- tetragonal CuBeSe2 (space group I-42d): LDA N(E) within ~0.2 eV of E_F 0.673 states/eV per atom
- In2Al3P4Sb (space group Imm2): MS2 directionally averaged hole effective mass (harmonic mean) 0.374 m₀
- ZrTaRu2 (space group P4/mmm), +2.4% uniaxial strain along [100]: SCAN+rVV10 N(E) within ~0.2 eV of E_F 0.910 states/eV per atom, Fermi-surface average of v_F 3.054 10⁵ m/s, uniaxial normal stress (compression negative) 4.240 GPa
- InAlPSb (space group P3m1): PET-OMat-S (machine-learned potential) enthalpy of formation -0.15 eV/atom